Formula & Space group & System & Method & Remark & Result & experiment \\
\hline
9R Cu(10$\bar{1}$1) surface & - & 10.8 Å film & HSEsol & - & computed bandgap energy 0.00 eV & bulk Cu (Fm-3m): band gap 0 eV (a metal, no gap) \\
intermetallic RuCo$_{7}$Ni$_{4}$ & P3m1, No. 156 & Ag$_{Ni}$ center (site 4 of 4), 25% Ag & DFT (LDA) & - & density of states within about 0.4 eV of the Fermi energy 1.107 states/eV per atom; spin polarisation near the Fermi level -41.78 %; total spin magnetic moment of the cell 12.5 Bohr magnetons; max. atomic spin moment m$_{s}$ 1.692 Bohr magnetons & - \\
ordered Sn$_{0.375}$Ge$_{0.25}$Si$_{0.375}$ & P3m1, No. 156 & neutral Si$_{Ge}$ center (next to 4 Si), 32-atom cell, from the pure elements & DFT (LDA) & doubtful: it includes the strain energy of another functional's geometry & defect formation energy 0.09 eV & - \\
intermetallic RuNiCuAl$_{2}$ & I4mm, No. 107 & - & SevenNet-0 (machine-learned potential) & - & formation energy per atom -0.56 eV atom⁻¹ & - \\
Mg2Sn2GeO8 & C2 & - & DFT-HSE06 & - & volume 11.7 Å³ per atom & - \\
plutonium silicide Pu$_{3}$Si$_{2}$ & P4/mbm, No. 127 & Ga$_{Si}$ center, 1 in 12 & DFT-r2SCAN & - & density of states within about 0.4 eV of the Fermi energy 1.568 states/eV per atom; spin polarisation near the Fermi level 69.33 %; total spin magnetic moment of the cell 101.3 Bohr magnetons; max. atomic spin moment m$_{s}$ 5.460 Bohr magnetons & - \\
ordered In$_{0.6}$Al$_{0.4}$Sb(11$\bar{2}$0) surface & R3m, No. 160 & 4.5 Å film & DFT-PBEsol & - & surface formation energy 0.42 J/m2 & - \\
PdNi2InSb & P3m1 & (11-20) surface, 6.3 Å film & HSE12s & doubtful: it includes the strain energy of another functional's geometry & surface formation energy 1.11 J/m2 & - \\